Calculated properties

Q: What does derived from harmonic phonons (r²SCAN+U, with PBEsol+U's Born charges) give for Cr2Li3Na3F12 garnet?
A: The harmonic CV per unit volume at 298 K from r2SCAN with a Hubbard U correction is 2.94 MJ/(m³·K).

Task: estimate the derived from harmonic phonons (r²SCAN+U, with PBEsol+U's Born charges) result for CrNi2LiO4 [#69].
Answer: harmonic CV per unit volume at 298 K from r2SCAN with a Hubbard U correction 3.57 MJ/(m³·K)

Task: estimate the derived from harmonic phonons (r²SCAN+U, with PBEsol+U's Born charges) result for spinel ZFO.
Answer: harmonic CV per unit volume at 298 K from r2SCAN with a Hubbard U correction 2.98 MJ/(m³·K)

Q: What does derived from harmonic phonons (r²SCAN+U, with PBEsol+U's Born charges) give for Li7Mn2O6F3 [R-3]?
A: The harmonic CV per unit volume at 298 K from r2SCAN with a Hubbard U correction is 3.78 MJ/(m³·K).

Task: estimate the derived from harmonic phonons (r²SCAN+U, with PBE+U's Born charges) result for α-VSr2O4.
Answer: harmonic CV per unit volume at 298 K from r2SCAN with a Hubbard U correction 2.54 MJ/(m³·K)

Q: What does derived from harmonic phonons (r²SCAN+U, with PBE+U's Born charges) give for WCoBa2O6 [#225]?
A: The harmonic CV per unit volume at 298 K from r2SCAN with a Hubbard U correction is 2.51 MJ/(m³·K).

Q: What does derived from harmonic phonons (r²SCAN+U, with PBEsol+U's Born charges) give for VNaF3 [#62]?
A: The harmonic CV per unit volume at 298 K from r2SCAN with a Hubbard U correction is 2.94 MJ/(m³·K).

Task: estimate the derived from harmonic phonons (r²SCAN+U, with PBEsol+U's Born charges) result for Li2VO3 [C2/m].
Answer: harmonic CV per unit volume at 298 K from r2SCAN with a Hubbard U correction 3.55 MJ/(m³·K)

Task: estimate the derived from harmonic phonons (r²SCAN+U, with PBEsol+U's Born charges) result for monoclinic lithium manganese(III) oxide [#12].
Answer: harmonic CV per unit volume at 298 K from r2SCAN with a Hubbard U correction 3.44 MJ/(m³·K)

Q: What does derived from harmonic phonons (r²SCAN+U, with PBE+U's Born charges) give for VMgO2 [#123]?
A: The harmonic CV per unit volume at 298 K from r2SCAN with a Hubbard U correction is 3.26 MJ/(m³·K).

Task: estimate the r²SCAN+U result for perovskite YTiO3 [Pnma].
Answer: harmonic CV per unit volume at 298 K from r2SCAN with a Hubbard U correction 2.81 MJ/(m³·K)

Task: estimate the derived from harmonic phonons (r²SCAN+U, with PBEsol+U's Born charges) result for MoCuF6 [#2].
Answer: harmonic CV per unit volume at 298 K from r2SCAN with a Hubbard U correction 2.68 MJ/(m³·K)

Q: What does r²SCAN+U give for n = 3 Ruddlesden-Popper Mn3Ca4O10?
A: The harmonic CV per unit volume at 298 K from r2SCAN with a Hubbard U correction is 2.93 MJ/(m³·K).

Task: estimate the r²SCAN+U result for FeNi5Li3O9 [#44].
Answer: harmonic CV per unit volume at 298 K from r2SCAN with a Hubbard U correction 3.80 MJ/(m³·K)

Task: estimate the derived from harmonic phonons (r²SCAN+U, with PBE+U+D3's Born charges) result for MnBeF4 [#121].
Answer: harmonic CV per unit volume at 298 K from r2SCAN with a Hubbard U correction 3.04 MJ/(m³·K)

Task: estimate the derived from harmonic phonons (r²SCAN+U, with PBEsol+U's Born charges) result for trirutile CrZnLiF6 [#102].
Answer: harmonic CV per unit volume at 298 K from r2SCAN with a Hubbard U correction 3.14 MJ/(m³·K)

Task: estimate the derived from harmonic phonons (r²SCAN+U, with PBEsol+U's Born charges) result for O3-VNaO2.
Answer: harmonic CV per unit volume at 298 K from r2SCAN with a Hubbard U correction 3.11 MJ/(m³·K)

Task: estimate the r²SCAN+U result for WLi3O4 [#2].
Answer: harmonic CV per unit volume at 298 K from r2SCAN with a Hubbard U correction 3.41 MJ/(m³·K)

Q: What does r²SCAN+U give for CoLi2O2F [#164]?
A: The harmonic CV per unit volume at 298 K from r2SCAN with a Hubbard U correction is 3.80 MJ/(m³·K).

Q: What does derived from harmonic phonons (r²SCAN+U, with PBE+U's Born charges) give for MnSb2O6 [P-31m]?
A: The harmonic CV per unit volume at 298 K from r2SCAN with a Hubbard U correction is 2.49 MJ/(m³·K).

Q: What does derived from harmonic phonons (r²SCAN+U, with PBEsol+U's Born charges) give for alpha-iron sesquioxide [#167]?
A: The harmonic CV per unit volume at 298 K from r2SCAN with a Hubbard U correction is 3.13 MJ/(m³·K).

Task: estimate the derived from harmonic phonons (r²SCAN+U, with PBEsol+U's Born charges) result for NiWO4 [P2/c].
Answer: harmonic CV per unit volume at 298 K from r2SCAN with a Hubbard U correction 2.83 MJ/(m³·K)

Task: estimate the derived from harmonic phonons (r²SCAN+U, with PBEsol+U's Born charges) result for Li4Ni3Ti2O9 [C2/m].
Answer: harmonic CV per unit volume at 298 K from r2SCAN with a Hubbard U correction 3.59 MJ/(m³·K)

Q: What does r²SCAN+U give for Li2NiMnO4 [I-4m2]?
A: The harmonic CV per unit volume at 298 K from r2SCAN with a Hubbard U correction is 3.75 MJ/(m³·K).